DFT-HSE06 run on Ni2Co3Rh [P3m1, trigonal], (11-20) surface, t_film = 3.8 Å finished: theoretical band-gap energy = 0.00 eV
OFR2 run on Ca6Pt2Au [P-31m] finished: theoretical band-gap energy = 0.00 eV
DFT (LDA) run on ZrHfS2Te2 [Cm, monoclinic] finished: theoretical band-gap energy = 0.00 eV
DFT-HSE06 run on AlAuNb [I4mm, tetragonal] finished: theoretical band-gap energy = 0.00 eV
PBEsol+DMFT run on NiInO3 [Pnma, orthorhombic], (001) surface, t_film = 7.6 Å finished: theoretical band-gap energy = 0.00 eV
HISS run on Cd3Zn2S3Te2 [Cm] finished: theoretical band-gap energy = 1.85 eV
DFT (LDA) run on UCaBa2O6 [P2_1/c, monoclinic], (010) surface, t_film = 9.1 Å finished: theoretical band-gap energy = 1.40 eV
DFT (LDA) run on PtHfSi2 [Pmn2_1, orthorhombic] finished: theoretical band-gap energy = 0.00 eV